Relaxed structures from a DFT study of these cases:
- Ga in place of one Si atom in the top plane of the Mo/Si-terminated tetragonal MoSi2(110) surface
- Ga in place of one Si atom 2.3 Å below the Mo/Si-terminated tetragonal MoSi2(110) surface
- Ga in place of one Si atom 4.5 Å below the Mo/Si-terminated tetragonal MoSi2(110) surface

They can include metastable forms, forms that only their symmetry keeps from distorting, and reference structures, such as a clean host or a free molecule. Many lattices were held, and may come from another functional. Learned potentials proposed many of the starting structures, and made any amorphous part.

A slab (1 Ga, 18 Mo and 35 Si atoms), relaxed in rev-vdW-DF2 with the first 18 atoms held:
54
Lattice="7.8727 0 0 -3.9298 6.8142 0 0 0 24.9" pbc="T T F"
Si -0.647 1.121 5.5
Mo 1.969 1.136 5.5
Si 4.585 1.15 5.5
Mo -1.965 3.407 5.5
Si 0.651 3.421 5.5
Si 3.292 3.393 5.5
Si -3.283 5.693 5.5
Si -0.642 5.664 5.5
Mo 1.974 5.678 5.5
Mo 0 0 7.773
Si 2.616 0.014 7.773
Si -1.318 2.286 7.773
Si 1.322 2.257 7.773
Mo 3.938 2.271 7.773
Si -2.612 4.529 7.773
Mo 0.004 4.543 7.773
Si 2.62 4.557 7.773
Si 1.327 6.8 7.773
Mo 1.969 1.136 10.035
Si 4.587 1.147 10.05
Mo -1.965 3.407 10.036
Si 0.653 3.418 10.05
Si 3.29 3.396 10.049
Si -3.281 5.689 10.049
Si -0.645 5.668 10.049
Mo 1.973 5.678 10.035
Si -0.649 1.125 10.053
Si 2.62 0.005 12.323
Si -1.317 2.283 12.331
Si 1.319 2.262 12.316
Mo 3.937 2.271 12.304
Si -2.616 4.536 12.323
Mo 0.005 4.544 12.304
Si 2.627 4.548 12.323
Mo -3.928 6.812 12.304
Si 1.325 6.805 12.316
Si -0.648 1.124 14.597
Mo 1.969 1.132 14.551
Si 4.579 1.144 14.604
Mo -1.958 3.396 14.554
Si 0.659 3.424 14.604
Si 3.308 3.388 14.624
Si -0.647 5.647 14.624
Si -3.284 5.695 14.637
Mo 1.977 5.677 14.551
Si 2.59 0.009 16.835
Mo -0.034 0.059 16.778
Mo 3.9 2.212 16.784
Si -1.334 2.314 16.842
Si 1.332 2.259 16.833
Mo 0.075 4.546 16.784
Si 2.638 4.577 16.835
Si 1.32 6.793 16.833
Ga -2.608 4.522 17.077

A slab (1 Ga, 18 Mo and 35 Si atoms), relaxed in rev-vdW-DF2 with the first 18 atoms held:
54
Lattice="7.8727 0 0 -3.9298 6.8142 0 0 0 24.9" pbc="T T F"
Si -0.647 1.121 5.5
Mo 1.969 1.136 5.5
Si 4.585 1.15 5.5
Mo -1.965 3.407 5.5
Si 0.651 3.421 5.5
Si 3.292 3.393 5.5
Si -3.283 5.693 5.5
Si -0.642 5.664 5.5
Mo 1.974 5.678 5.5
Mo 0 0 7.773
Si 2.616 0.014 7.773
Si -1.318 2.286 7.773
Si 1.322 2.257 7.773
Mo 3.938 2.271 7.773
Si -2.612 4.529 7.773
Mo 0.004 4.543 7.773
Si 2.62 4.557 7.773
Si 1.327 6.8 7.773
Mo 1.969 1.136 10.031
Mo 5.905 3.405 10.032
Si -0.645 5.669 10.049
Mo 1.976 5.68 10.032
Si 4.589 1.145 10.055
Si 7.223 1.125 10.052
Si 0.654 3.415 10.053
Si 3.29 3.397 10.052
Si 4.592 5.687 10.055
Si 2.615 0.015 12.324
Mo 7.871 0 12.303
Si 1.316 2.268 12.326
Mo 3.939 2.272 12.303
Si 6.557 2.277 12.321
Si -2.603 4.538 12.333
Mo 0.011 4.53 12.274
Si 2.626 4.55 12.322
Si 1.313 6.797 12.333
Si -0.645 1.124 14.615
Mo 1.945 1.177 14.574
Si 4.587 1.163 14.613
Si 0.636 3.447 14.628
Si 3.288 3.392 14.614
Mo 5.891 3.373 14.57
Ga -0.656 5.686 14.621
Mo 2.011 5.676 14.57
Si 4.577 5.697 14.613
Mo 7.868 0 16.791
Mo 3.94 2.275 16.791
Si -2.579 4.514 16.849
Si 1.323 6.764 16.849
Si 2.598 0.044 16.885
Si 1.328 2.247 16.868
Si 6.536 2.28 16.86
Mo 0.024 4.507 16.855
Si 2.634 4.57 16.86

A slab (1 Ga, 18 Mo and 35 Si atoms), relaxed in rev-vdW-DF2 with the first 18 atoms held:
54
Lattice="7.8727 0 0 -3.9298 6.8142 0 0 0 24.9" pbc="T T F"
Si -0.647 1.121 5.5
Mo 1.969 1.136 5.5
Si 4.585 1.15 5.5
Mo -1.965 3.407 5.5
Si 0.651 3.421 5.5
Si 3.292 3.393 5.5
Si -3.283 5.693 5.5
Si -0.642 5.664 5.5
Mo 1.974 5.678 5.5
Mo 0 0 7.773
Si 2.616 0.014 7.773
Si -1.318 2.286 7.773
Si 1.322 2.257 7.773
Mo 3.938 2.271 7.773
Si -2.612 4.529 7.773
Mo 0.004 4.543 7.773
Si 2.62 4.557 7.773
Si 1.327 6.8 7.773
Mo 1.968 1.136 10.034
Mo -1.964 3.408 10.035
Mo 1.983 5.664 10.005
Si 7.213 1.117 10.067
Si 4.583 1.154 10.054
Si 0.651 3.414 10.054
Si 3.286 3.403 10.056
Si -3.276 5.689 10.054
Si -0.632 5.673 10.067
Mo 0.039 0.002 12.323
Si 2.611 0.011 12.33
Ga 5.239 0.018 12.332
Si -1.312 2.289 12.331
Si 1.32 2.272 12.33
Mo 3.915 2.313 12.322
Mo -0.016 4.511 12.323
Si 5.25 4.539 12.33
Si 2.612 4.572 12.334
Mo 1.967 1.137 14.591
Si 7.219 1.11 14.615
Si 4.58 1.161 14.633
Mo -1.965 3.41 14.591
Si 0.647 3.422 14.628
Si 3.291 3.394 14.627
Si -3.281 5.697 14.628
Si -0.629 5.665 14.615
Mo 1.983 5.663 14.628
Mo 0.004 0.005 16.799
Mo 3.938 2.273 16.8
Mo -0.002 4.542 16.799
Si 2.608 0.029 16.872
Si 1.331 2.244 16.88
Si -1.327 2.3 16.872
Si -2.604 4.515 16.88
Si 2.611 4.574 16.886
Si 1.335 6.785 16.895
